Computed values

La<sub>2</sub>SbBr<sub>2</sub> (P-3m1, #164) | HSE06+D3(BJ) | density of states N(E) averaged over approximately E<sub>F</sub> ± 0.2 eV: 0.299 states/eV per atom
AuSnSb (F-43m, #216) | OFR2 (remark: doubtful) | density of states N(E) averaged over approximately E<sub>F</sub> ± 0.2 eV: 0.344 states/eV per atom
corundum-type V<sub>2</sub>O<sub>3</sub> (R-3c, #167), +1% strain applied along the [11-20] axis | r2SCAN | density of states N(E) averaged over approximately E<sub>F</sub> ± 0.2 eV: 0.510 states/eV per atom | near-E<sub>F</sub> spin polarization: 100 % | largest local magnetic moment (spin contribution): 1.905 μB | strain energy E<sub>s</sub>: 0.133 meV/atom | uniaxial stress σ (positive in tension): 0.576 GPa [observed: unstrained V2O3 (R-3c): ordered moment 1.2 μB (for V)]
CoMo<sub>2</sub>Si<sub>2</sub> (C2/m, #12) | optB88-vdW | density of states N(E) averaged over approximately E<sub>F</sub> ± 0.2 eV: 0.688 states/eV per atom
cubic V<sub>3</sub>Si, -0.75% strain applied along the [111] axis | vdW-DF2 | density of states N(E) averaged over approximately E<sub>F</sub> ± 0.2 eV: 1.636 states/eV per atom | strain energy E<sub>s</sub>: 0.290 meV/atom | uniaxial stress σ (positive in tension): -1.017 GPa
PdAl<sub>3</sub>Bi<sub>3</sub> (I4mm, #107) | r2SCAN (remark: doubtful) | density of states N(E) averaged over approximately E<sub>F</sub> ± 0.2 eV: 0.498 states/eV per atom
ZrPdCuTl (F-43m, #216), cell parameters taken from ZrPdAuTl | OFR2 | density of states N(E) averaged over approximately E<sub>F</sub> ± 0.2 eV: 0.421 states/eV per atom | Fermi velocity averaged over the Fermi surface: 4.952 10⁵ m/s
Ni<sub>2</sub>CuSn<sub>4</sub> (R-3m, #166) | optPBE-vdW | density of states N(E) averaged over approximately E<sub>F</sub> ± 0.2 eV: 0.413 states/eV per atom
Sr<sub>2</sub>Cu<sub>2</sub>SnSe<sub>5</sub> (C2/m, #12) | WC | density of states N(E) averaged over approximately E<sub>F</sub> ± 0.2 eV: 0.275 states/eV per atom
SrNiCuSi (R3m, #160) | PBEsol | density of states N(E) averaged over approximately E<sub>F</sub> ± 0.2 eV: 0.461 states/eV per atom | Fermi velocity averaged over the Fermi surface: 5.564 10⁵ m/s
FeRhCu (P4/nmm) | LDA | density of states N(E) averaged over approximately E<sub>F</sub> ± 0.2 eV: 1.135 states/eV per atom | near-E<sub>F</sub> spin polarization: -6.08 % | largest local magnetic moment (spin contribution): 2.164 μB | magnetocrystalline anisotropy K per atom (K > 0 for an easy axis): 0.054 meV/atom | uniaxial magnetocrystalline anisotropy constant K<sub>u</sub> (positive for easy axis): 0.713 MJ/m³ | m<sub>L</sub> (most magnetic element): 0.082 μB
C11b NbSi<sub>2</sub> | r2SCAN | density of states N(E) averaged over approximately E<sub>F</sub> ± 0.2 eV: 0.287 states/eV per atom | Fermi velocity averaged over the Fermi surface: 7.327 10⁵ m/s